ordered Sn₀.₅Ge₀.₅Te in P4/mmm, No. 123 was studied in DFT (PBE), where its energy of mixing from SnTe and GeTe in the Fm-3m structure equals 33.46 meV/atom, its shear modulus (Hill average) equals 35.07 GPa and its Young's modulus (Hill average) equals 83.51 GPa.